Computed values

[HSE06] hexagonal ordered Cs0.25Rb0.75VF3 (space group P63/mmc): cell volume per atom = 16.8 A^3/atom